Relaxed structures from a DFT study of NH3 adsorbed on Ir(111) precovered with 7.8 Cl per nm²

They can include metastable forms and reference structures, such as a clean host or a free molecule. Learned potentials proposed many of the starting structures, and made any amorphous part.

A slab (Cl8H3Ir96N), relaxed in rev-vdW-DF2 with the first 64 atoms held:
108
Lattice="10.9144 0 0 -5.4572 9.4522 0 0 0 27.5" pbc="T T F"
Ir 1.364 0.788 6
Ir 4.093 0.788 6
Ir 6.822 0.788 6
Ir 9.55 0.788 6
Ir 0 3.151 6
Ir 2.729 3.151 6
Ir 5.457 3.151 6
Ir 8.186 3.151 6
Ir -1.364 5.514 6
Ir 1.364 5.514 6
Ir 4.093 5.514 6
Ir 6.822 5.514 6
Ir -2.729 7.877 6
Ir 0 7.877 6
Ir 2.729 7.877 6
Ir 5.457 7.877 6
Ir 0 0 8.228
Ir 2.729 0 8.228
Ir 5.457 0 8.228
Ir 8.186 0 8.228
Ir -1.364 2.363 8.228
Ir 1.364 2.363 8.228
Ir 4.093 2.363 8.228
Ir 6.822 2.363 8.228
Ir -2.729 4.726 8.228
Ir 0 4.726 8.228
Ir 2.729 4.726 8.228
Ir 5.457 4.726 8.228
Ir -4.093 7.089 8.228
Ir -1.364 7.089 8.228
Ir 1.364 7.089 8.228
Ir 4.093 7.089 8.228
Ir 0 1.575 10.456
Ir 2.729 1.575 10.456
Ir 5.457 1.575 10.456
Ir 8.186 1.575 10.456
Ir -1.364 3.938 10.456
Ir 1.364 3.938 10.456
Ir 4.093 3.938 10.456
Ir 6.822 3.938 10.456
Ir -2.729 6.301 10.456
Ir 0 6.301 10.456
Ir 2.729 6.301 10.456
Ir 5.457 6.301 10.456
Ir -4.093 8.665 10.456
Ir -1.364 8.665 10.456
Ir 1.364 8.665 10.456
Ir 4.093 8.665 10.456
Ir 1.364 0.788 12.684
Ir 4.093 0.788 12.684
Ir 6.822 0.788 12.684
Ir 9.55 0.788 12.684
Ir 0 3.151 12.684
Ir 2.729 3.151 12.684
Ir 5.457 3.151 12.684
Ir 8.186 3.151 12.684
Ir -1.364 5.514 12.684
Ir 1.364 5.514 12.684
Ir 4.093 5.514 12.684
Ir 6.822 5.514 12.684
Ir -2.729 7.877 12.684
Ir 0 7.877 12.684
Ir 2.729 7.877 12.684
Ir 5.457 7.877 12.684
Ir 0.024 0.01 14.887
Ir 6.826 2.338 14.886
Ir -1.361 2.362 14.854
Ir 1.373 2.371 14.935
Ir 4.092 2.353 14.938
Ir -0.015 4.736 14.888
Ir 2.725 4.718 14.869
Ir 5.47 4.719 14.87
Ir 8.181 4.725 14.935
Ir -4.079 7.084 14.939
Ir 1.365 7.097 14.936
Ir 4.098 7.095 14.873
Ir 2.737 9.441 14.934
Ir -1.361 7.093 14.974
Ir -2.717 9.448 14.974
Ir 0.002 9.444 14.977
Ir 0.004 1.599 17.044
Ir 8.219 1.558 17.044
Ir -1.381 3.921 17.047
Ir 4.069 3.93 17.031
Ir 2.75 6.323 17.03
Ir 5.485 6.271 17.038
Ir 5.478 1.575 17.113
Ir 6.828 3.902 17.074
Ir 1.347 3.952 17.078
Ir 0.006 6.283 17.108
Ir -4.096 8.673 17.109
Ir 4.131 8.671 17.076
Ir 2.723 1.602 17.158
Ir -2.74 6.271 17.155
Ir -1.356 8.661 17.176
Ir 1.409 8.654 17.157
Cl -1.355 2.354 19.047
Cl 4.096 5.508 18.979
Cl 6.096 2.737 19.147
Cl 0.703 5.17 19.149
Cl 5.504 8.624 19.148
N -1.352 8.659 19.278
Cl 2.545 1.891 19.488
Cl -2.899 5.967 19.485
Cl 1.753 8.663 19.487
H 3.623 0.054 19.626
H -1.845 7.817 19.626
H -0.377 8.652 19.625

A slab (Cl8H3Ir96N), relaxed in rev-vdW-DF2 with the first 64 atoms held:
108
Lattice="10.9144 0 0 -5.4572 9.4522 0 0 0 27.5" pbc="T T F"
Ir 1.364 0.788 6
Ir 4.093 0.788 6
Ir 6.822 0.788 6
Ir 9.55 0.788 6
Ir 0 3.151 6
Ir 2.729 3.151 6
Ir 5.457 3.151 6
Ir 8.186 3.151 6
Ir -1.364 5.514 6
Ir 1.364 5.514 6
Ir 4.093 5.514 6
Ir 6.822 5.514 6
Ir -2.729 7.877 6
Ir 0 7.877 6
Ir 2.729 7.877 6
Ir 5.457 7.877 6
Ir 0 0 8.228
Ir 2.729 0 8.228
Ir 5.457 0 8.228
Ir 8.186 0 8.228
Ir -1.364 2.363 8.228
Ir 1.364 2.363 8.228
Ir 4.093 2.363 8.228
Ir 6.822 2.363 8.228
Ir -2.729 4.726 8.228
Ir 0 4.726 8.228
Ir 2.729 4.726 8.228
Ir 5.457 4.726 8.228
Ir -4.093 7.089 8.228
Ir -1.364 7.089 8.228
Ir 1.364 7.089 8.228
Ir 4.093 7.089 8.228
Ir 0 1.575 10.456
Ir 2.729 1.575 10.456
Ir 5.457 1.575 10.456
Ir 8.186 1.575 10.456
Ir -1.364 3.938 10.456
Ir 1.364 3.938 10.456
Ir 4.093 3.938 10.456
Ir 6.822 3.938 10.456
Ir -2.729 6.301 10.456
Ir 0 6.301 10.456
Ir 2.729 6.301 10.456
Ir 5.457 6.301 10.456
Ir -4.093 8.665 10.456
Ir -1.364 8.665 10.456
Ir 1.364 8.665 10.456
Ir 4.093 8.665 10.456
Ir 1.364 0.788 12.684
Ir 4.093 0.788 12.684
Ir 6.822 0.788 12.684
Ir 9.55 0.788 12.684
Ir 0 3.151 12.684
Ir 2.729 3.151 12.684
Ir 5.457 3.151 12.684
Ir 8.186 3.151 12.684
Ir -1.364 5.514 12.684
Ir 1.364 5.514 12.684
Ir 4.093 5.514 12.684
Ir 6.822 5.514 12.684
Ir -2.729 7.877 12.684
Ir 0 7.877 12.684
Ir 2.729 7.877 12.684
Ir 5.457 7.877 12.684
Ir 5.457 0.007 14.936
Ir 8.19 0.006 14.873
Ir -1.34 2.372 14.887
Ir 6.829 2.352 14.934
Ir -2.726 4.724 14.854
Ir 0.008 4.733 14.935
Ir 2.727 4.716 14.938
Ir 5.461 4.7 14.886
Ir -1.38 7.099 14.887
Ir 1.36 7.08 14.869
Ir 4.105 7.081 14.87
Ir 6.816 7.088 14.934
Ir -5.444 9.447 14.939
Ir 2.732 0.004 14.974
Ir 1.376 2.359 14.974
Ir 4.094 2.354 14.977
Ir 6.855 3.921 17.044
Ir -1.361 3.962 17.044
Ir -2.745 6.283 17.046
Ir 2.705 6.293 17.03
Ir 4.12 8.633 17.037
Ir 1.386 8.684 17.031
Ir -0.003 1.583 17.108
Ir 8.224 1.581 17.075
Ir 4.114 3.937 17.112
Ir -0.019 6.315 17.078
Ir 5.463 6.264 17.074
Ir -1.358 8.645 17.108
Ir 2.737 1.571 17.179
Ir 5.501 1.564 17.156
Ir 1.358 3.964 17.158
Ir -4.105 8.633 17.155
Cl 8.193 4.708 19.049
Cl 2.73 7.869 18.982
Cl 9.598 1.532 19.147
Cl 4.732 5.097 19.147
Cl -0.666 7.531 19.148
N 2.74 1.568 19.281
Cl 5.846 1.57 19.485
Cl 1.178 4.252 19.486
Cl -4.266 8.328 19.483
H 2.244 0.728 19.629
H 3.716 1.557 19.628
H 2.26 2.417 19.631

A slab (Cl8H3Ir96N), relaxed in rev-vdW-DF2 with the first 64 atoms held:
108
Lattice="10.9144 0 0 -5.4572 9.4522 0 0 0 27.5" pbc="T T F"
Ir 1.364 0.788 6
Ir 4.093 0.788 6
Ir 6.822 0.788 6
Ir 9.55 0.788 6
Ir 0 3.151 6
Ir 2.729 3.151 6
Ir 5.457 3.151 6
Ir 8.186 3.151 6
Ir -1.364 5.514 6
Ir 1.364 5.514 6
Ir 4.093 5.514 6
Ir 6.822 5.514 6
Ir -2.729 7.877 6
Ir 0 7.877 6
Ir 2.729 7.877 6
Ir 5.457 7.877 6
Ir 0 0 8.228
Ir 2.729 0 8.228
Ir 5.457 0 8.228
Ir 8.186 0 8.228
Ir -1.364 2.363 8.228
Ir 1.364 2.363 8.228
Ir 4.093 2.363 8.228
Ir 6.822 2.363 8.228
Ir -2.729 4.726 8.228
Ir 0 4.726 8.228
Ir 2.729 4.726 8.228
Ir 5.457 4.726 8.228
Ir -4.093 7.089 8.228
Ir -1.364 7.089 8.228
Ir 1.364 7.089 8.228
Ir 4.093 7.089 8.228
Ir 0 1.575 10.456
Ir 2.729 1.575 10.456
Ir 5.457 1.575 10.456
Ir 8.186 1.575 10.456
Ir -1.364 3.938 10.456
Ir 1.364 3.938 10.456
Ir 4.093 3.938 10.456
Ir 6.822 3.938 10.456
Ir -2.729 6.301 10.456
Ir 0 6.301 10.456
Ir 2.729 6.301 10.456
Ir 5.457 6.301 10.456
Ir -4.093 8.665 10.456
Ir -1.364 8.665 10.456
Ir 1.364 8.665 10.456
Ir 4.093 8.665 10.456
Ir 1.364 0.788 12.684
Ir 4.093 0.788 12.684
Ir 6.822 0.788 12.684
Ir 9.55 0.788 12.684
Ir 0 3.151 12.684
Ir 2.729 3.151 12.684
Ir 5.457 3.151 12.684
Ir 8.186 3.151 12.684
Ir -1.364 5.514 12.684
Ir 1.364 5.514 12.684
Ir 4.093 5.514 12.684
Ir 6.822 5.514 12.684
Ir -2.729 7.877 12.684
Ir 0 7.877 12.684
Ir 2.729 7.877 12.684
Ir 5.457 7.877 12.684
Ir 8.21 0.01 14.887
Ir 4.098 2.337 14.886
Ir -1.355 2.37 14.935
Ir 1.364 2.353 14.938
Ir 6.825 2.362 14.853
Ir -0.004 4.718 14.869
Ir 2.741 4.719 14.871
Ir 5.452 4.725 14.934
Ir 8.171 4.735 14.888
Ir -1.363 7.096 14.936
Ir 1.369 7.095 14.873
Ir 4.107 7.084 14.939
Ir 0.008 9.441 14.934
Ir -4.089 7.093 14.974
Ir -5.445 9.448 14.974
Ir -2.726 9.444 14.977
Ir 5.491 1.558 17.043
Ir 8.19 1.599 17.044
Ir 1.342 3.929 17.031
Ir 6.806 3.92 17.047
Ir 0.022 6.322 17.03
Ir 2.757 6.271 17.038
Ir 2.75 1.574 17.112
Ir 4.1 3.902 17.074
Ir -1.381 3.952 17.078
Ir -2.721 6.282 17.108
Ir 1.403 8.671 17.076
Ir 4.09 8.672 17.109
Ir -0.005 1.601 17.158
Ir 5.447 6.271 17.155
Ir -4.083 8.66 17.177
Ir -1.319 8.654 17.157
Cl 6.832 2.354 19.047
Cl 1.369 5.507 18.98
Cl 3.366 2.737 19.147
Cl -2.022 5.17 19.149
Cl 2.776 8.621 19.148
N -4.079 8.657 19.279
Cl -0.183 1.89 19.488
Cl 5.286 5.965 19.485
Cl -0.973 8.662 19.486
H 0.903 0.056 19.629
H 6.336 7.819 19.628
H -3.104 8.643 19.626

A slab (Cl8H3Ir96N), relaxed in rev-vdW-DF2 with the first 64 atoms held:
108
Lattice="10.9144 0 0 -5.4572 9.4522 0 0 0 27.5" pbc="T T F"
Ir 1.364 0.788 6
Ir 4.093 0.788 6
Ir 6.822 0.788 6
Ir 9.55 0.788 6
Ir 0 3.151 6
Ir 2.729 3.151 6
Ir 5.457 3.151 6
Ir 8.186 3.151 6
Ir -1.364 5.514 6
Ir 1.364 5.514 6
Ir 4.093 5.514 6
Ir 6.822 5.514 6
Ir -2.729 7.877 6
Ir 0 7.877 6
Ir 2.729 7.877 6
Ir 5.457 7.877 6
Ir 0 0 8.228
Ir 2.729 0 8.228
Ir 5.457 0 8.228
Ir 8.186 0 8.228
Ir -1.364 2.363 8.228
Ir 1.364 2.363 8.228
Ir 4.093 2.363 8.228
Ir 6.822 2.363 8.228
Ir -2.729 4.726 8.228
Ir 0 4.726 8.228
Ir 2.729 4.726 8.228
Ir 5.457 4.726 8.228
Ir -4.093 7.089 8.228
Ir -1.364 7.089 8.228
Ir 1.364 7.089 8.228
Ir 4.093 7.089 8.228
Ir 0 1.575 10.456
Ir 2.729 1.575 10.456
Ir 5.457 1.575 10.456
Ir 8.186 1.575 10.456
Ir -1.364 3.938 10.456
Ir 1.364 3.938 10.456
Ir 4.093 3.938 10.456
Ir 6.822 3.938 10.456
Ir -2.729 6.301 10.456
Ir 0 6.301 10.456
Ir 2.729 6.301 10.456
Ir 5.457 6.301 10.456
Ir -4.093 8.665 10.456
Ir -1.364 8.665 10.456
Ir 1.364 8.665 10.456
Ir 4.093 8.665 10.456
Ir 1.364 0.788 12.684
Ir 4.093 0.788 12.684
Ir 6.822 0.788 12.684
Ir 9.55 0.788 12.684
Ir 0 3.151 12.684
Ir 2.729 3.151 12.684
Ir 5.457 3.151 12.684
Ir 8.186 3.151 12.684
Ir -1.364 5.514 12.684
Ir 1.364 5.514 12.684
Ir 4.093 5.514 12.684
Ir 6.822 5.514 12.684
Ir -2.729 7.877 12.684
Ir 0 7.877 12.684
Ir 2.729 7.877 12.684
Ir 5.457 7.877 12.684
Ir 0.025 0.01 14.887
Ir 6.827 2.337 14.887
Ir -1.36 2.362 14.854
Ir 1.374 2.37 14.935
Ir 4.093 2.353 14.938
Ir -0.014 4.736 14.888
Ir 2.726 4.718 14.869
Ir 5.471 4.719 14.871
Ir 8.182 4.725 14.935
Ir -4.078 7.084 14.939
Ir 1.366 7.097 14.936
Ir 4.099 7.095 14.873
Ir 2.738 9.441 14.935
Ir -1.36 7.093 14.974
Ir -2.715 9.448 14.974
Ir 0.003 9.444 14.977
Ir 0.006 1.599 17.044
Ir 8.221 1.558 17.044
Ir -1.379 3.92 17.047
Ir 4.071 3.93 17.031
Ir 2.752 6.322 17.031
Ir 5.487 6.271 17.038
Ir 5.48 1.574 17.113
Ir 6.83 3.902 17.075
Ir 1.348 3.952 17.078
Ir 0.008 6.282 17.108
Ir -4.094 8.673 17.109
Ir 4.133 8.67 17.076
Ir 2.724 1.601 17.158
Ir -2.738 6.271 17.156
Ir -1.353 8.661 17.178
Ir 1.411 8.654 17.158
Cl 9.557 2.349 19.047
Cl 4.096 5.505 18.98
Cl 6.096 2.735 19.147
Cl 0.701 5.167 19.149
Cl 5.505 8.62 19.148
N -1.351 8.656 19.281
Cl 2.544 1.888 19.488
Cl -2.897 5.964 19.485
Cl 1.756 8.661 19.486
H 3.623 0.051 19.63
H -1.841 7.814 19.63
H -0.375 8.652 19.629

A slab (Cl8Ir96), relaxed in rev-vdW-DF2 with the first 64 atoms held:
104
Lattice="10.9144 0 0 -5.4572 9.4522 0 0 0 27.5" pbc="T T F"
Ir 1.364 0.788 6
Ir 4.093 0.788 6
Ir 6.822 0.788 6
Ir 9.55 0.788 6
Ir 0 3.151 6
Ir 2.729 3.151 6
Ir 5.457 3.151 6
Ir 8.186 3.151 6
Ir -1.364 5.514 6
Ir 1.364 5.514 6
Ir 4.093 5.514 6
Ir 6.822 5.514 6
Ir -2.729 7.877 6
Ir 0 7.877 6
Ir 2.729 7.877 6
Ir 5.457 7.877 6
Ir 0 0 8.228
Ir 2.729 0 8.228
Ir 5.457 0 8.228
Ir 8.186 0 8.228
Ir -1.364 2.363 8.228
Ir 1.364 2.363 8.228
Ir 4.093 2.363 8.228
Ir 6.822 2.363 8.228
Ir -2.729 4.726 8.228
Ir 0 4.726 8.228
Ir 2.729 4.726 8.228
Ir 5.457 4.726 8.228
Ir -4.093 7.089 8.228
Ir -1.364 7.089 8.228
Ir 1.364 7.089 8.228
Ir 4.093 7.089 8.228
Ir 0 1.575 10.456
Ir 2.729 1.575 10.456
Ir 5.457 1.575 10.456
Ir 8.186 1.575 10.456
Ir -1.364 3.938 10.456
Ir 1.364 3.938 10.456
Ir 4.093 3.938 10.456
Ir 6.822 3.938 10.456
Ir -2.729 6.301 10.456
Ir 0 6.301 10.456
Ir 2.729 6.301 10.456
Ir 5.457 6.301 10.456
Ir -4.093 8.665 10.456
Ir -1.364 8.665 10.456
Ir 1.364 8.665 10.456
Ir 4.093 8.665 10.456
Ir 1.364 0.788 12.684
Ir 4.093 0.788 12.684
Ir 6.822 0.788 12.684
Ir 9.55 0.788 12.684
Ir 0 3.151 12.684
Ir 2.729 3.151 12.684
Ir 5.457 3.151 12.684
Ir 8.186 3.151 12.684
Ir -1.364 5.514 12.684
Ir 1.364 5.514 12.684
Ir 4.093 5.514 12.684
Ir 6.822 5.514 12.684
Ir -2.729 7.877 12.684
Ir 0 7.877 12.684
Ir 2.729 7.877 12.684
Ir 5.457 7.877 12.684
Ir 0.015 0.011 14.887
Ir 5.467 0.002 14.944
Ir 6.832 2.345 14.887
Ir -1.361 2.362 14.858
Ir 1.376 2.369 14.945
Ir 4.092 2.36 14.939
Ir -0.012 4.727 14.889
Ir 2.724 4.716 14.876
Ir 5.47 4.72 14.877
Ir 8.18 4.728 14.946
Ir -4.085 7.081 14.94
Ir -1.358 7.08 14.941
Ir 1.371 7.095 14.936
Ir 4.097 7.096 14.88
Ir -2.729 9.45 14.941
Ir 2.734 9.439 14.946
Ir 4.064 3.927 17.038
Ir 2.749 6.327 17.037
Ir 5.488 6.269 17.047
Ir 0.007 1.6 17.05
Ir 5.476 1.566 17.111
Ir 8.219 1.555 17.052
Ir -1.383 3.922 17.056
Ir 1.351 3.947 17.093
Ir 6.831 3.909 17.087
Ir -0.002 6.291 17.104
Ir -4.086 8.675 17.104
Ir -1.356 8.661 17.078
Ir 4.124 8.67 17.091
Ir 2.743 1.567 17.164
Ir -2.723 6.302 17.165
Ir 1.37 8.654 17.164
Cl -1.349 2.354 19.05
Cl 4.097 5.505 18.982
Cl 6.112 2.769 19.133
Cl 0.726 5.145 19.134
Cl 5.471 8.617 19.134
Cl 2.717 1.576 19.474
Cl -2.716 6.267 19.473
Cl 1.401 8.67 19.473
